r²SCAN run on monoclinic MgRuO4 in #13 finished: ΔEf = -1.62 eV/atom
r²SCAN run on tetragonal ordered CuIn0.5Al0.5S2 in #82 finished: ΔEf = -0.80 eV/atom
HSE06 run on monoclinic ZrTeSe in #11 finished: ΔEf = -1.31 eV/atom
r²SCAN+rVV10 run on orthorhombic AuTl2Bi in #63 finished: ΔEf = 0.03 eV/atom
r²SCAN run on orthorhombic Pa3B2C4 in #71 finished: ΔEf = -0.64 eV/atom
r²SCAN+U run on monoclinic MgTi2O5 in #15 finished: ΔEf = -3.25 eV/atom [experimental value: MgTi2O5 (Cmcm): formation enthalpy -2509.3 kJ/mol (298 K, solution calorimetry)]
r²SCAN run on tetragonal AgIn2AsS2 in #119 finished: ΔEf = -0.49 eV/atom
r²SCAN run on Y3C2 in C2/m finished: ΔEf = -0.41 eV/atom
r²SCAN run on tetragonal YAuIn2 in #139 finished: ΔEf = -0.65 eV/atom
rev-vdW-DF2 run on rhombohedral MgCN2 in #166 finished: ΔEf = -0.72 eV/atom [experimental value: formation enthalpy -60.3 kcal/mol (298 K)]
r²SCAN run on orthorhombic MgF2 in #60 finished: ΔEf = -3.83 eV/atom [experimental value: MgF2 (sellaite, P42/mnm): formation enthalpy -1102 kJ/mol, or -3.807 eV/atom (298 K)]
r²SCAN run on IrO2 in P42/mnm finished: ΔEf = -0.95 eV/atom [experimental value: formation enthalpy -242.7 kJ/mol (298.15 K)]
r²SCAN run on tetragonal La2Cu2In in #127 finished: ΔEf = -0.37 eV/atom
r²SCAN run on monoclinic Sc3Ga5O12 in #6 finished: ΔEf = -2.74 eV/atom
r²SCAN run on orthorhombic BaMgF4 in #36 finished: ΔEf = -4.02 eV/atom
r²SCANh run on Bi4O7 in P-1 finished: ΔEf = -1.15 eV/atom